* O₆Ta₃Ti [R3̄, rhombohedral], temperature: 300, grain: 50: r2SCAN+U lattice thermal conductivity in its best direction at 300 K by the Boltzmann equation in r2SCAN+U 13.50 W/(m K), mean lattice thermal conductivity with one isotope of each element at 300 K by the Boltzmann equation in r2SCAN+U 11.67 W/(m K), share of the heat-carrying phonons' scattering that is by four-phonon collisions at 300 K by the Boltzmann equation in r2SCAN+U 1.9 %, free path beyond which half of the heat is carried at 300 K by the Boltzmann equation in r2SCAN+U 127.8 nm, lattice thermal conductivity along a at 300 K by the Boltzmann equation in r2SCAN+U 10.74 W/(m K), lattice thermal conductivity along b at 300 K by the Boltzmann equation in r2SCAN+U 10.74 W/(m K)
* Al₂CO [Pna2₁, orthorhombic]: DFT (r2SCAN) bulk modulus 165 GPa
* Au₃Lu₃Sb₄ [I4̄3d, cubic], temperature: 600, bands: hse06, carriers: holes, doping: 19: strained cells' stresses (r2SCAN+rVV10) longitudinal modulus, as AMSET was given it 154 GPa
* Au₃BiLa₃Sb₃ [C2, monoclinic]: hybrid DFT (HSE06) formation energy -1.06 eV per atom
* YFe2B2 [I4/mmm]: DFT (r2SCAN) density 6.19 g/cm³, energy above competing phases 48 meV/atom, cohesive energy 5.51 eV/atom, states at Fermi level 0.33 per eV per atom
* O₁₃Sc₆Ti₂ [Amm2, orthorhombic]: DFT-LDA formation energy -3.74 eV per atom
* ordered Mg₀.₂₅Zn₀.₇₅Te [I4̄2m, tetragonal]: r2SCAN+rVV10 volume 29.5 Å³ per atom
* Al₃CdLiSb₄ [P4̄2m, tetragonal]: r2SCAN+rVV10 shear modulus 30 GPa, Young's modulus 75 GPa
* Cs₁₆HgP₈Zn₄ [R3̄m, rhombohedral]: hybrid DFT (HSE06) magnetic moment 0.00 μB per atom
* RbAu5 [P6/mmm]: DFT (r2SCAN) shear modulus 27 GPa, Young's modulus 74 GPa
* AuCuK₂S₄ [Amm2, orthorhombic]: DFT (r2SCAN) calculated band gap 0.59 eV
* KPrSnTe₃ [P3m1, trigonal]: r2SCAN+rVV10 volume 36.0 Å³ per atom
* RhSiTe [P2₁/c, monoclinic], gap: own, wavelength: 2000, thickness: 500: r2SCAN with independent particles and HSEsol's gap, at long wavelengths long-wave refractive index by independent particles 4.21, long-wave birefringence by independent particles 0.465
* ordered HgSn₀.₅Si₀.₅P₂ [I4̄, tetragonal]: r2SCANh static dielectric constant 16.3
* BiCl3 [R-3c]: G0W0 with spin-orbit coupling calculated band gap 2.65 eV
* TlBi2 [P6/mmm]: r2SCAN+rVV10 magnetic moment 0.00 μB per atom
* beta-GeSe₂: HSE06+D3 volume 27.7 Å³ per atom
* Ca₂O₄Sn [Pbam, orthorhombic], (011) face: DFT (r2SCAN) surface energy 1.38 J/m²
* Sr2PtP2 [Immm]: r2SCAN+rVV10 formation energy -1.21 eV per atom
* La2TiVO6 [P21/c]: r2SCAN+U volume 12.4 Å³ per atom
* Pb₃Sn [Pm3̄m, cubic]: r2SCAN+rVV10 magnetic moment 0.00 μB per atom
* InGa2AlSb4 [I-42m]: hybrid DFT (HSE06) calculated band gap 0.89 eV
* BiO₁₂TbV₂W₂ [P2₁, monoclinic]: r2SCAN+U free path beyond which half of the heat is carried at 300 K by the Boltzmann equation in r2SCAN+U 29.6 nm, share of the heat-carrying phonons' scattering that is by four-phonon collisions at 300 K by the Boltzmann equation in r2SCAN+U 5.5 %
* AuO₂Y [R3̄m, rhombohedral]: DFT (r2SCAN) density 8.00 g/cm³, cohesive energy 5.75 eV/atom